| compound | case | functional | remark | ΔE_rxn from isolated reactants to product [eV] |
|---|---|---|---|---|
| Si(100)-(2×1):H with one H per dimer atom | etch step F2(g) → F (on a further Si and a further Si) + F (on the site's neighbour Si), with the surface's Si-Si parted (the first reaction of F2 near the Si-Si back bond of (*Si)2(*SiH)SiH; biaxially strained by +2%), 1.23 nm² cell | rev-vdW-DF2//r²SCAN+rVV10 | not checked against measurements | -5.52 |